First-principles data

Within HSE06, AgCu2PSe4(001) surface (I-42m, tetragonal) (half a plane of Cu termination above 2 Se, from the bulk band edges) is found to have an ionization energy of 5.2 eV. A Si monovacancy in ordered CdSiAs0.5P1.5 (C2, monoclinic) was studied in r2SCAN with HSE06 band edges (remark: further charges may be stable), where its emission width at 300 K (electron capture at charge +1) equals 0.40 eV. Within r2SCAN+rVV10, rock-salt yttrium antimonide(111) surface (half a plane of Y termination above Sb) is found to have an outer atoms move out from slab middle (Y) of -0.54 Å. Within HSE06, C4H14Br4N2Pb(-111) surface (P-1, triclinic) (Br termination above HBr, from the bulk band edges) is found to have an electron affinity of 3.0 eV.